Simulation summary

Compound, Symmetry, Functional, Remark, Result
Sc4C2TeSe, P-6m2, r²SCAN, -, colour CIELAB (L*) 70; colour CIELAB (a*) -9; colour CIELAB (b*) 9; colour CIELAB (C*) 13
LaCoRh2Ga4 intermetallic, R-3m, r²SCAN, -, energy of formation -0.62 eV/atom
CaNpO4, C2/m, r2SCAN+U, -, volume 12.8 Å³/atom
niobium rhenium silicide (NbReSi), Ima2, r²SCAN, -, unscreened plasma energy of free electrons 1.76 eV; least unscreened plasma energy over polarisations 1.56 eV; lowest plasmon 22.83 eV; sunlight absorbed by an opaque piece 45 %; daylight through a 10 nm film 13 %; width of hyperbolic range 0.00 eV
Y2Au3GaAl4 intermetallic, P-4m2, r²SCAN, -, states at the Fermi level 0.34 per eV per atom
potassium thallium mercury selenide (KTlHgSe2), Pccm, r²SCAN, -, r2SCAN gap without the coupling 1.80 eV
Ca4AgIn3 intermetallic, P4/mmm, r²SCAN, -, field gradient Vzz (Ag) -0.92 ×10²¹ V/m²; field gradient's asymmetry (Ag) 0.00
Sc2Zn intermetallic, P63/mmc, r²SCAN, -, nearest neighbours (Sc–Zn) 2.74 Å; nearest neighbours (Sc–Sc) 3.14 Å
V2W3Mo3 intermetallic, Immm, r²SCAN, -, shear modulus 116 GPa; Young's modulus 305 GPa; Poisson ratio 0.31; density 12.9 g/cm³; hydrostatic bulk modulus 271 GPa; universal anisotropy index 0.24
Zr2Ta3Ir intermetallic, P63/mmc, r²SCAN, -, nearest neighbours (Ta–Ir) 2.70 Å; nearest neighbours (Zr–Ta) 3.11 Å
yttrium nickel ruthenium boride (YNi2RuB), P4/mmm, r²SCAN, -, mean Bader basin volume (Y) 13.3 Å³; mean Bader basin volume (Ni) 13.5 Å³; mean Bader basin volume (Ru) 17.9 Å³; mean Bader basin volume (B) 7.8 Å³
CeBr3, P63/m, r2SCAN+U, -, hole mass (along c) 9.9 m_e
LaIn(AsO4)2, I-4, r2SCAN shifted to the HSE06 gap, -, refractive index at 589 nm (across c) 1.98; refractive index at 589 nm (along c) 1.96
Ti6Co5Cu intermetallic, Immm, r2SCAN+SOC, -, "orbital moments (spins along a, Cu) 0.005 μB; orbital moments (spins along c, Cu) 0.005 μB"
TlAsTeO6, P312, r2SCAN shifted to the HSE06 gap, -, onset of direct absorption at 1 per μm 3.50 eV; computed onset above band gap 0.27 eV; onset of direct absorption at 10 per μm 4.72 eV; direct absorption at 589 nm 0.00 per μm; efficiency of an ideal solar cell 0.5 μm thick by direct absorption 1.1 %
Ag2CrH2F8, C2/m, r2SCAN+U, -, magnetisation 0.16 T; spin polarisation at Fermi level 100 %
Ni6Pt5Cu intermetallic, Immm, r²SCAN, -, states at Fermi level with spin-orbit coupling 1.16 per eV per atom; cohesive energy with spin-orbit coupling 4.85 eV/atom
Cu2HfTe2Se, C2/m, r²SCAN, -, mean electron mass 0.49 m_e
Sr2Pd15Bi2 intermetallic, R-3m, r²SCAN, -, nearest neighbours (Pd–Pd) 2.68 Å; nearest neighbours (Pd–Bi) 2.82 Å; nearest neighbours (Sr–Pd) 3.23 Å
PdS2Cl6, P-1, r2SCAN+rVV10, -, volume 24.9 Å³/atom
thorium cobalt germanide (ThCoGe), Cmcm, r²SCAN, -, nearest neighbours (Co–Ge) 2.39 Å; nearest neighbours (Th–Co) 3.06 Å
W4Mo4Cr intermetallic, Fmmm, r²SCAN, -, mean Bader basin volume (W) 16.6 Å³; mean Bader basin volume (Mo) 15.1 Å³; mean Bader basin volume (Cr) 11.3 Å³
Ni2InSe2S, Cc, HSE, -, computed least direct gap 0.70 eV
barium zirconium nitride (BaZr5N7), Cmcm, r²SCAN, -, "electrons per atom (filled shells, Ba 5p) 5.9; band centre from the Fermi level (filled shells, Ba 5p) -12.93 eV; electrons per atom (filled shells, Zr 4d) 2.1; band centre from the Fermi level (filled shells, Zr 4d) -4.48 eV; electrons per atom (filled shells, N 2p) 4.2; band centre from the Fermi level (filled shells, N 2p) -4.09 eV"
La3Pt4, R-3, r²SCAN, -, elastic constant (C11) 123 GPa; elastic constant (C12) 79.6 GPa; elastic constant (C13) 83.9 GPa; elastic constant (C33) 142 GPa; elastic constant (C44) 26.9 GPa; elastic constant (C14) 1.4 GPa
Sc4SnAsTe2, P2/m, r²SCAN, "metallic, and in good metals electrons carry most of the heat", bulk over shear modulus 1.60; longitudinal sound speed 4.90 km/s; transverse sound speed 2.86 km/s; mean sound speed 3.17 km/s; Debye temperature 326 K; minimum lattice thermal conductivity 0.70 W/(m K)
Ag5ZnSn, P4/mmm, r²SCAN, -, unscreened plasma energy of free electrons 7.49 eV; least unscreened plasma energy over polarisations 6.81 eV; plasmonic quality −ε1/ε2 at 633 nm 2.5; sunlight absorbed by an opaque piece 19 %; daylight through a 10 nm film 45 %; width of hyperbolic range 0.00 eV
Mg6ZnGa2, Immm, r²SCAN, -, plasma frequency 5.16 eV; rms Fermi velocity 7.38 ×10⁵ m/s; resistivity times mean free path 14.6 ×10⁻¹⁶ Ω m²; lowest plasma frequency 4.87 eV; highest plasma frequency 5.68 eV; resistivity times mean free path along best axis 12.0 ×10⁻¹⁶ Ω m²
LiLuCu2F8, I422, r2SCAN+U, -, quadrupole coupling size (Lu) 778 MHz; highest NQR line (Lu) 167 MHz; field gradient Vzz (Cu) -17.6 ×10²¹ V/m²; field gradient's asymmetry (Cu) 0.02; quadrupole coupling size (Cu) 93.4 MHz; highest NQR line (Cu) 46.7 MHz
Y4Ti3GeO14, R-3m, r²SCAN, -, elastic constant (C11) 353 GPa; elastic constant (C12) 128 GPa; elastic constant (C13) 132 GPa; elastic constant (C33) 374 GPa; elastic constant (C44) 116 GPa; elastic constant (C14) -7.6 GPa
ScHf3Pd4, Pm, r²SCAN, -, permittivity at 633 nm (ε1) -0.83; permittivity at 633 nm (ε2) 17
TaNb5Sn2, P-4m2, r²SCAN, -, volume 18.6 Å³/atom